NaFeAs [P4/nmm] by DFT-r2SCAN => electrons per atom (filled shells, Fe 3d) 6.7, band centre from the valence band top (filled shells, Fe 3d) -2.97 eV, electrons per atom (filled shells, As 4s) 1.7, band centre from the valence band top (filled shells, As 4s) -11.33 eV, electrons per atom (filled shells, As 4p) 4.4, band centre from the valence band top (filled shells, As 4p) -3.21 eV
RhPdPt<sub>6</sub> [P4/mmm] by DFT-r2SCAN => electrons per atom (filled shells, Rh 4d) 8.1, band centre from the Fermi level (filled shells, Rh 4d) -2.81 eV, electrons per atom (filled shells, Pd 4d) 9.2, band centre from the Fermi level (filled shells, Pd 4d) -2.82 eV, electrons per atom (filled shells, Pt 5d) 8.9, band centre from the Fermi level (filled shells, Pt 5d) -3.45 eV
Ni4PdPt4 [I4/mmm] by DFT-r2SCAN => magnetisation 0.46 T, spin polarisation at Fermi level -42 %
Sm<sub>2</sub>Rh<sub>3</sub>Ge [R-3m] by DFT-r2SCAN => permittivity at 633 nm (ε1) -0.93, permittivity at 633 nm (ε2) 26